First-principles data

A neutral P-on-Cu antisite (site 2 of 2) in Y2Cu2P3 (P-1) (28-atom cell, from the pure elements) was studied in PBEsol, where its formation energy equals 2.16 eV.
A neutral F vacancy (3-fold site) in CsRbHgF6 (P3m1) (27-atom cell, from the pure elements) was studied in PBEsol (remark: doubtful: the cells may differ in a second way, such as a distortion that only some of them made, so their differences needn't come from the stated change), where its formation energy equals 0.43 eV.